Simulation summary

CaSrS$_{2}$O$_{8}$ in R$\bar{3}$, no. 148 | r2SCAN+rVV10 (remark: doubtful: it includes the strain energy of another functional's geometry) | energy of formation: -2.48 eV/atom
CdMg2ZnS4 in P3m1 | AM05 | volume: 22.8 Å³/atom
Ni$_{3}$Hf$_{4}$ in P6/mmm, no. 191 | DFT-r2SCAN | bulk modulus: 150 GPa
AlAg3 in Pm-3m | DFT-r2SCAN | elastic constant C44: 56.21 GPa | Poisson's ratio (Hill average): 0.374
Pd$_{8}$Hf in I4/mmm, no. 139, [001] axis strained uniaxially by +1% | DFT-PBEsol | volume: 15.0 Å³/atom
NiCuYBaO$_{5}$ in P4mm, no. 99 | PBEsol+SOC | density of states within about 0.2 eV of the Fermi level: 0.417 states/eV per atom
AuS$_{2}$Cl in C222$_{1}$, no. 20, [100] axis strained uniaxially by +1% | PET-OMAD-S+D3(BJ) (machine-learned potential) (remark: doubtful: it relaxed to a cell whose proportions differ from the given one's by over 8%) | volume: 22.4 Å³/atom
Bi$_{2}$FeSrO$_{6}$ in R3, no. 146 | DFT-HSE06 | computed band gap: 0.43 eV
Ga$_{4}$In$_{3}$SbAs$_{6}$ in R3m, no. 160 | DFT-r2SCAN | computed band gap: 0.00 eV
D019 Co$_{3}$Mo in P6$_{3}$/mmc, no. 194 | DFT-HSE06 (remark: doubtful) | net moment: 0.61 μB/atom
ilmenite-type LN in R$\bar{3}$, no. 148, [1$\bar{1}$00] axis strained uniaxially by +0.75% | DFT-PBEsol (remark: doubtful) | mean electron mass: 2.32 m_e
Ta$_{2}$ZrC in Cmmm, no. 65 | HSE03 | computed band gap: 0.00 eV